Simulation summary

With r²SCAN, we obtain for In3SiY2 (Pmm2) a Si 3p orbital occupancy per atom of 3.0 and a mean energy of the filled silicon 3p states measured from the Fermi level of -3.21 eV.

With r²SCAN+rVV10, we obtain for K3LiS6U2 (C2/m) a K 3p orbital occupancy per atom of 6.0, a mean energy of the filled potassium 3p states measured from the Fermi level of -14.48 eV, a U 6d orbital occupancy per atom of 2.4, a U 5f orbital occupancy per atom of 2.9, a mean energy of the filled uranium 5f states measured from the Fermi level of -1.21 eV and a S 3p orbital occupancy per atom of 4.7.

With r²SCAN, we obtain for Ga2InLa (P4/mmm) an In 5p orbital occupancy per atom of 1.7, a mean energy of the filled indium 5p states measured from the Fermi level of -2.98 eV, a Ga 4s orbital occupancy per atom of 1.2, a mean energy of the filled gallium 4s states measured from the Fermi level of -5.56 eV, a Ga 4p orbital occupancy per atom of 1.8 and a mean energy of the filled gallium 4p states measured from the Fermi level of -2.47 eV.

With r²SCAN, we obtain for AgCu2MgSc4 (R-3m) a Sc 3d orbital occupancy per atom of 2.0, a mean energy of the filled scandium 3d states measured from the Fermi level of -1.53 eV, a Cu 3d orbital occupancy per atom of 9.7, a mean energy of the filled copper 3d states measured from the Fermi level of -3.11 eV, an Ag 4d orbital occupancy per atom of 9.7 and a mean energy of the filled silver 4d states measured from the Fermi level of -5.68 eV.

With r²SCAN+rVV10, we obtain for NpO2(NO3)2·3H2O (P-1) a H 1s orbital occupancy per atom of 0.4, a VBM-referenced center of mass of the occupied H 1s partial DOS of -7.20 eV, an O 2p orbital occupancy per atom of 4.5 and a VBM-referenced center of mass of the occupied O 2p partial DOS of -3.84 eV.

Calculations on Cl8K4LiRb3 (C2/m) with r²SCAN+rVV10 yield a Rb 4p orbital occupancy per atom of 6.0, a VBM-referenced center of mass of the occupied Rb 4p partial DOS of -8.09 eV, a K 3p orbital occupancy per atom of 6.0, a VBM-referenced center of mass of the occupied K 3p partial DOS of -10.90 eV, a Cl 3p orbital occupancy per atom of 5.8 and a VBM-referenced center of mass of the occupied Cl 3p partial DOS of -0.46 eV.

Calculations on AgFeY4 (C2/c) with r²SCAN yield an Y 4d orbital occupancy per atom of 2.1, a mean energy of the filled yttrium 4d states measured from the Fermi level of -1.29 eV, a Fe 3d orbital occupancy per atom of 6.8, a mean energy of the filled iron 3d states measured from the Fermi level of -2.19 eV, an Ag 4d orbital occupancy per atom of 9.7 and a mean energy of the filled silver 4d states measured from the Fermi level of -5.07 eV.

Calculations on La2Pd3Sn2 (C2/m) with r²SCAN yield a La 5d orbital occupancy per atom of 2.1, a mean energy of the filled lanthanum 5d states measured from the Fermi level of -2.13 eV, a La 4f orbital occupancy per atom of 0.2, a mean energy of the filled lanthanum 4f states measured from the Fermi level of -1.76 eV, a Pd 4d orbital occupancy per atom of 9.3 and a mean energy of the filled palladium 4d states measured from the Fermi level of -3.03 eV.

Calculations on Fe3Zn13 (Amm2) with r²SCAN yield a Fe 3d orbital occupancy per atom of 6.9, a mean energy of the filled iron 3d states measured from the Fermi level of -2.66 eV, a Zn 3d orbital occupancy per atom of 10 and a mean energy of the filled zinc 3d states measured from the Fermi level of -7.92 eV.

With r²SCAN, we obtain for La5Rh4 (Pnma) a La 5d orbital occupancy per atom of 2.1, a mean energy of the filled lanthanum 5d states measured from the Fermi level of -2.21 eV, a La 4f orbital occupancy per atom of 0.2, a mean energy of the filled lanthanum 4f states measured from the Fermi level of -1.90 eV, a Rh 4d orbital occupancy per atom of 8.4 and a mean energy of the filled rhodium 4d states measured from the Fermi level of -2.35 eV.

With r²SCAN, we obtain for Al4MgO7 (C2/c) an Al 3p orbital occupancy per atom of 0.7, a VBM-referenced center of mass of the occupied Al 3p partial DOS of -3.37 eV, an O 2p orbital occupancy per atom of 5.3 and a VBM-referenced center of mass of the occupied O 2p partial DOS of -2.34 eV.

With r²SCAN, we obtain for CuGaCl4 (P-42c) a Cu 3d orbital occupancy per atom of 9.8, a VBM-referenced center of mass of the occupied Cu 3d partial DOS of -0.41 eV, a Ga 4s orbital occupancy per atom of 0.8, a VBM-referenced center of mass of the occupied Ga 4s partial DOS of -9.58 eV, a Ga 4p orbital occupancy per atom of 1.5 and a Cl 3p orbital occupancy per atom of 5.4.

Calculations on AgAu2Ca5 (I4/mcm) with r²SCAN yield an Ag 4d orbital occupancy per atom of 9.9, a mean energy of the filled silver 4d states measured from the Fermi level of -4.79 eV, an Au 5d orbital occupancy per atom of 9.8 and a mean energy of the filled gold 5d states measured from the Fermi level of -4.97 eV.

Calculations on Ge2IrLa5 (Pbam) with r²SCAN yield a Ge 4s orbital occupancy per atom of 1.4, a mean energy of the filled germanium 4s states measured from the Fermi level of -7.73 eV, a Ge 4p orbital occupancy per atom of 3.1 and a mean energy of the filled germanium 4p states measured from the Fermi level of -1.54 eV.

Calculations on As2Ba6PS (P21/c) with r²SCAN+rVV10 yield a Ba 5p orbital occupancy per atom of 6.0, a mean energy of the filled barium 5p states measured from the Fermi level of -14.29 eV, an As 4s orbital occupancy per atom of 1.8, a mean energy of the filled arsenic 4s states measured from the Fermi level of -9.92 eV, an As 4p orbital occupancy per atom of 4.9 and a mean energy of the filled arsenic 4p states measured from the Fermi level of -1.94 eV.

Calculations on AgGa2Pd2Y (P-3m1) with r²SCAN yield an Y 4d orbital occupancy per atom of 1.9, a mean energy of the filled yttrium 4d states measured from the Fermi level of -2.51 eV, a Pd 4d orbital occupancy per atom of 9.3, a mean energy of the filled palladium 4d states measured from the Fermi level of -3.43 eV, an Ag 4d orbital occupancy per atom of 9.7 and a mean energy of the filled silver 4d states measured from the Fermi level of -5.26 eV.

Calculations on YPt2In2 (P4/nmm) with r²SCAN yield an In 5p orbital occupancy per atom of 2.2 and a mean energy of the filled indium 5p states measured from the Fermi level of -3.41 eV.

Calculations on O6PbPdTe (P-31c) with r²SCAN yield a Te 5s orbital occupancy per atom of 0.8, a VBM-referenced center of mass of the occupied Te 5s partial DOS of -9.86 eV, a Te 5p orbital occupancy per atom of 1.3, a VBM-referenced center of mass of the occupied Te 5p partial DOS of -5.74 eV, an O 2p orbital occupancy per atom of 4.9 and a VBM-referenced center of mass of the occupied O 2p partial DOS of -3.16 eV.

Calculations on Zn(HSO4)2 (P21/c) with r²SCAN yield an O 2p orbital occupancy per atom of 4.9 and a VBM-referenced center of mass of the occupied O 2p partial DOS of -3.18 eV.

With r²SCAN, we obtain for Hf4CoAg (P4/mmm) a Hf 5d orbital occupancy per atom of 3.1, a mean energy of the filled hafnium 5d states measured from the Fermi level of -1.65 eV, a Co 3d orbital occupancy per atom of 7.8, a mean energy of the filled cobalt 3d states measured from the Fermi level of -2.21 eV, an Ag 4d orbital occupancy per atom of 9.7 and a mean energy of the filled silver 4d states measured from the Fermi level of -5.39 eV.

Calculations on Ba2CrF6 (Cmce) with r²SCAN+U yield a Ba 5p orbital occupancy per atom of 5.9, a VBM-referenced center of mass of the occupied Ba 5p partial DOS of -12.93 eV, a Cr 3d orbital occupancy per atom of 4.3, a VBM-referenced center of mass of the occupied Cr 3d partial DOS of -1.83 eV, a F 2p orbital occupancy per atom of 5.7 and a VBM-referenced center of mass of the occupied F 2p partial DOS of -5.68 eV.

Calculations on AsTeZr2 (P63/mmc) with r²SCAN yield a Zr 4d orbital occupancy per atom of 3.2, a mean energy of the filled zirconium 4d states measured from the Fermi level of -3.03 eV, an As 4s orbital occupancy per atom of 1.5, a mean energy of the filled arsenic 4s states measured from the Fermi level of -12.23 eV, an As 4p orbital occupancy per atom of 3.7 and a mean energy of the filled arsenic 4p states measured from the Fermi level of -4.34 eV.

Calculations on FI2U (R3m) with r²SCAN+rVV10 yield a U 6d orbital occupancy per atom of 1.3, a VBM-referenced center of mass of the occupied U 6d partial DOS of -4.63 eV, a U 5f orbital occupancy per atom of 3.2, a VBM-referenced center of mass of the occupied U 5f partial DOS of -0.26 eV, an I 5p orbital occupancy per atom of 5.2 and a VBM-referenced center of mass of the occupied I 5p partial DOS of -3.44 eV.

Calculations on AuBa6In2N (P21/c) with r²SCAN yield an In 5p orbital occupancy per atom of 3.1, a mean energy of the filled indium 5p states measured from the Fermi level of -0.66 eV, a N 2p orbital occupancy per atom of 4.8 and a mean energy of the filled nitrogen 2p states measured from the Fermi level of -1.94 eV.